P63mc ZnO containing 2.6×10²¹ cm⁻³ of H_O substitutional defects (6.25% of O sites), neutral dopants in a periodic supercell, lattice constants fixed at the undoped r2SCAN values, 3m site symmetry, without SOC by HSE06 on r2SCAN geometries (remark: not checked against measurements; another form is close in energy, and other methods may prefer it; the mass is rough, as the band is strongly mixed) => band velocity relative to the undoped band's (corrected for the array's band folding, at the Fermi surface) 0.55